DFT results

With MACE-MPA-0 (machine-learned potential), we obtain for Ga₂Zr [P6/mmm, #191] (+4.5% shear strain between [0001] and [11-20]) (remark: without LO-TO splitting) a highest Γ-point phonon frequency of 294 cm^-1.

With MACE-MPA-0 (machine-learned potential), we obtain for Sc₂Sr₃O₇ [I4/mmm, #139] (remark: without LO-TO splitting) a highest Γ-point phonon frequency of 539 cm^-1.

Calculations on ZrTlLiF₆ [P312, #149] (on the lattice of LiTlTiF6) with r2SCAN (remark: without LO-TO splitting) yield a highest Γ-point phonon frequency of 590 cm^-1.

Calculations on AuIn2 [Fm-3m] (-0.8% uniaxial strain along [111]) with r2SCAN (remark: without LO-TO splitting) yield a highest Γ-point phonon frequency of 120 cm^-1.

Calculations on Ba₃NF₃ [Pm3̄m, #221] with PET-MAD-S 1.6 (machine-learned potential) (remark: without LO-TO splitting) yield a highest Γ-point phonon frequency of 189 cm^-1.

With HSE06, we obtain for LiSi₂P₃ [Imm2, #44] (+0.75% shear strain between [001] and [100]) (remark: without LO-TO splitting) a highest Γ-point phonon frequency of 536 cm^-1.

With HSE06, we obtain for ω-Zr [P6/mmm] (remark: without LO-TO splitting) a highest Γ-point phonon frequency of 166 cm^-1.

With PBEsol, we obtain for TlCdCsCl₆ [P312, #149] (-0.75% biaxial strain in the (0001) plane) (remark: without LO-TO splitting) a highest Γ-point phonon frequency of 243 cm^-1.

With r2SCAN, we obtain for AlFe₂MoN [P4/mmm, #123] (remark: without LO-TO splitting) a highest Γ-point phonon frequency of 634 cm^-1.

Calculations on Ta2GaC MAX phase [P63/mmc] (+1.2% biaxial strain in the (0001) plane) with HSE06 (remark: without LO-TO splitting) yield a highest Γ-point phonon frequency of 681 cm^-1.

Calculations on Al₃IrLa [I4mm, #107] with N12 (remark: without LO-TO splitting) yield a highest Γ-point phonon frequency of 354 cm^-1.

With MACE-MPA-0+D3(BJ) (machine-learned potential), we obtain for HgI2 [Cmc21] (at 0.5 GPa) (remark: without LO-TO splitting) a highest Γ-point phonon frequency of 180 cm^-1. When HgI2 (red, P42/nmc) at ambient pressure is measured, the highest zone-centre phonon is 144 cm⁻¹ (single crystal, B1g mode; some weaker modes not observed, Raman).